Calculated properties

| formula | symmetry | case | method | remark | result |
|---|---|---|---|---|---|
| Sc4Zr intermetallic | I4/m | (110) surface plane, film thickness 5.1 Å | HISS | - | electron work function 2.92 eV |
| ordered HgS0.4Te0.6 | I-4m2 | (100) surface plane, film thickness 8.9 Å | r2SCAN meta-GGA | doubtful: the cells may differ in a second way, such as a distortion that only some of them made, so their differences needn't come from the stated change | CBM depth below vacuum 4.56 eV |
| Zr3GaO | Cmcm | neutral Ga-on-Zr antisite (15-fold site), 30-atom cell, from the pure elements | DFT (PBEsol) | - | E_f 1.24 eV |
| Nb4V2Mo3 | P-3m1 | (10-10) surface, 7.8 Å film | PET-OMat-S (machine-learned potential) | - | surface energy per unit area 2.49 J/m2 |
| ordered AlP0.5As0.25Sb0.25 | P3m1 | - | PBEsol+D3(BJ) | - | m_h* (harmonic average over directions) 0.278 m_e |
| Y2ScAlO6 | R-3 | (11-20) surface, 8.2 Å film | N12 | doubtful: it includes the strain energy of another functional's geometry | surface energy per unit area 1.16 J/m2 |
| scandium indium gallium nitride (ScIn4GaN6) | Cm | neutral In vacancy defect (Vac_In) (site 3 of 4), calculated in a cell of 36 atoms | DFT-LDA | - | calculated ε(lowest unoccupied) − ε(highest occupied) 0.194 eV |
| Sr4In3AuN4 | I4mm | - | HSE06 hybrid DFT | doubtful: it includes the strain energy of another functional's geometry | mixing energy relative to SrInN and SrAuN in the P4/nmm structure -24.85 meV atom⁻¹ |
| VPdNi6 intermetallic | P4/mmm | neutral Pd vacancy defect (Va_Pd), calculated in a cell of 32 atoms | r2SCAN meta-GGA | doubtful | average outward relaxation of the first-neighbor shell around the defect -0.081 angstrom; maximum host-atom displacement 0.107 angstrom |
| CoPt2Cu4 intermetallic | Immm | (010) surface plane, film thickness 5.4 Å | DFT (PBEsol) | - | surface energy per unit area 2.05 J/m2 |
| ordered RbCuS0.5Te0.5 | Amm2 | S-site Sb (Sb_S), on 1 of 6 sublattice sites | HSE06 hybrid DFT | - | calculated max. energy gap near E_F 1.242 eV; calculated ε(lowest unoccupied) − ε(highest occupied) 1.033 eV; total spin magnetic moment of the cell 1 Bohr magnetons; largest single-site spin moment (m_max) 0.258 Bohr magnetons |
| CsAgCdTe2 | I-4m2 | (100) surface, 4.6 Å film | N12-SX | - | calculated minimum vertical band gap 1.918 eV |
| BaTiF5 | C2/c | neutral F vacancy (site 1 of 3), 42-atom cell | r²SCAN+D3(BJ) | - | total spin magnetic moment of the cell 7 Bohr magnetons; largest single-site spin moment (m_max) 0.880 Bohr magnetons |
| TiPt4S4Se6 | P3m1 | neutral Pt-on-Se antisite (site 3 of 6), 45-atom cell | r²SCAN+D3(BJ) | - | near-Fermi-level density of states (DOS, window half-width ≈ 0.4 eV) 0.181 states/eV per atom |
| IrCo3Ag3Cu intermetallic | P-4m2 | Ir-site In (In_Ir), on 1 of 4 sublattice sites | SevenNet-0 (machine-learned potential) | - | substitution energy E_sub -1.31 eV |
| yttrium hafnium nitride (Y4HfN5) | I4/m | (110) surface plane, film thickness 16.0 Å | HSE12s | doubtful: it includes the strain energy of another functional's geometry | surface energy per unit area 1.86 J/m2 |